Computed values

Task: estimate the RPBE//rev-vdW-DF2 result for the reaction Ni(CO)* → Ni* + CO* on Ni-terminated δ-Ni2Si(100) (axes b < a < c) precovered with 15.3 Si per nm² (in-plane cell area 1.05 nm²) (remark: this method puts whole depositions too far uphill; the surface itself rearranges).
Answer: reaction energy (each species adsorbed separately) 1.10 eV

Q: What does r2SCAN+rVV10//rev-vdW-DF2 give for the reaction Al(hfac)Cl* → Al(hfac)* + Cl* on Al/Cu-terminated θ-CuAl2(101) (hfac: hexafluoroacetylacetonate) (remark: this method puts whole depositions too far uphill)?
A: The reaction energy (each species adsorbed separately) is 0.26 eV.

Q: What does ωB97M-V//r2SCAN+rVV10 give for the ligand transfer O* + Hacnac → O-H* + acnac* (acnac = 4-iminopent-2-en-2-olate), which hands acnac to a top Mg atom (originally bonded to 5 O) on unpassivated MgO(100) surface (surface area of 1.41 nm² per cell) (remark: not checked against measurements; the ligand ends on another atom)?
A: The reaction energy (from the separated reactants to the product) is -0.85 eV.

Task: estimate the r2SCAN+rVV10//rev-vdW-DF2 result for C<sub>2</sub>H<sub>5</sub>(a) → C<sub>2</sub>H<sub>4</sub>(a) + H(a) on the Ir(100) facet (remark: not checked against measurements).
Answer: reaction energy (each species adsorbed separately) -0.70 eV